## silicon(IV) bromide (SiBr₄) (C2/c, No. 15), pressurized to 8 GPa
mBEEF results
mean electron mass: 1.21 m_e

## AlTi₅ (Cmmm, No. 65)
DFT (LDA) results
remark: doubtful: the average over energy may be far from the value at the Fermi level itself, and can even change the other way
density of states within about 0.2 eV of the Fermi level: 1.323 states/eV per atom

## orthorhombic perovskite barium metatitanate, strained +4.5% in shear between [010] and [100]
revTPSS results
remark: doubtful
mean electron mass: 0.58 m_e
measured: unstrained BaTiO3 (phase not stated): electron mass = 10 m_e (smallest effective mass, slightly oxygen-deficient)

## Pb₂SrTe₃ (P3̄m1, No. 164)
DFT (LDA) results
mean electron mass: 0.16 m_e

## Al₂Ba₂OP₂ (I4/mmm, No. 139)
DFT-r2SCAN results
density of states within about 0.2 eV of the Fermi level: 0.338 states/eV per atom

## TiCoSi (Pnma), -1% uniaxial strain along [100]
DFT-r2SCAN results
volume: 12.7 Å³/atom

## copper zinc tin sulphide (Cu₂ZnSnS₄) (C2, No. 5)
B3PW91 results
remark: doubtful: it includes the strain energy of another functional's geometry
energy relative to the I-42m order: -2.863 meV/atom

## AsCaInS (R3m, No. 160)
DFT-PBEsol results
shear modulus (Hill average): 5.71 GPa
Young's modulus (Hill average): 16.46 GPa
elastic constant C11: 70.74 GPa
elastic constant C12: 37.67 GPa
elastic constant C13: 32.25 GPa